Computed values

1. gas-phase dissociative electron attachment e⁻ + Y(NEtMe)2(OH) → Y(NEtMe)(OH) + NEtMe⁻: PBE0-D3(BJ)//ωB97X-D3(BJ) (remark: not checked against measurements) minimum energy thermochemically required for the reaction at 0 K 2.83 eV
2. a Si dangling bond (backed by two O and one Si) with added SH near the interface of SiO2 on Si0.75Ge0.25(110) strained to Si, 1.4 Å into the amorphous SiO2 from interface 1: DFT (r2SCAN) (remark: one site in one model; shallow levels aren't counted; a lower structure may be missing; its depth differs with its charge) sole stable charge state within the Si0.75Ge0.25 band gap 0.00 e
3. homogeneous gas-phase reaction of the Sb(N(CH3)2)3 precursor with Si2H6 (silylated product Sb(N(CH3)2)2(SiH3), byproduct SiH3N(CH3)2): ωB97X-D3(BJ) length of the newly formed Sb–Si bond in the first product 2.55 Å, Mayer bond order of the new Sb-Si bond in the first product 0.99, charge on Sb in the first product from Hirshfeld population analysis 0.31 e, r(Si–N) for the bond formed in the second product 1.72 Å, MBO of the newly formed Si–N bond in product 2 1.11, Hirshfeld partial charge q(Si) in the second product 0.34 e
4. CHCHC adsorbed on Si-terminated Mo5Si3(110): r²SCAN+rVV10//rev-vdW-DF2 (remark: the same calculation in rev-vdW-DF2 missed its lab check) formation energy relative to CH4(g) and H2(g) 4.02 eV
5. slab of Si(111) whose top-layer atoms are each capped with one H, etch step (*Si)3Si(OCH3) + HCl(g) → (*Si)2SiCl(OCH3) + *SiH (HCl breaking the Si-Si back bond), simulation cell of 1.15 nm²: HSE06-D3(BJ)//r²SCAN+rVV10 (remark: its k-points omit Γ, so the gap may be too wide) calculated E_gap (thin slab, incl. surface states, before reaction) 1.84 eV, E_HOMO (slab, before reaction, vs. vacuum) -5.12 eV, vacuum-aligned LUMO level of the starting slab -3.28 eV, calculated Eg of the thin slab at the TS, surface states included 1.88 eV, calculated energy gap Eg of the thin slab with its surface states after reaction, before product desorption 1.91 eV
6. monoclinic ZrO2, Ga_Zr defect, charge +2, spin 3/2, about C1 symmetry, nucleus: O with 2 Zr at 2.05 to 2.11 Å and 1 O at 2.30 Å, 3.07 Å from the atom with the most spin: hybrid DFT (HSE06) (remark: a lower, rearranged state exists) ¹⁷O hyperfine coupling (Axx + Ayy + Azz)/3 -16.0 MHz, electron–nuclear dipolar coupling constant T for ¹⁷O (A∥ = A_iso + 2T) -33.5 MHz, ¹⁷O CQ -11.5 MHz, electric field gradient asymmetry parameter 0.24, ∫(ρ↑ − ρ↓) dV over the atom's Voronoi cell 0.646 electrons, l = 0 projected spin population in the atom's PAW sphere 0.011 electrons
7. gaseous TaCl3(OtBu), name: (tert-butoxo)trichlorotantalum: G0W0@ωB97X-D3(BJ)//ωB97X-D3(BJ) (remark: not checked against measurements) binding energy of occupied level 7, counted from the highest, with levels of like energy grouped 12.2 eV, binding energy of occupied level 8, counted from the highest, with levels of like energy grouped 12.4 eV, binding energy of occupied level 9, counted from the highest, with levels of like energy grouped 12.8 eV, binding energy of occupied level 10, counted from the highest, with levels of like energy grouped 13.0 eV, binding energy of occupied level 11, counted from the highest, with levels of like energy grouped 13.6 eV, binding energy of occupied level 12, counted from the highest, with levels of like energy grouped 13.7 eV
8. added Pt atom in a-InGaZnO4, q = +3, average of the lowest-energy sites of the cells: DFT (r2SCAN) (remark: a learned potential made the glass) Bader effective charge of Pt, positive for electron loss 1.18 e, total magnetic moment 1 μB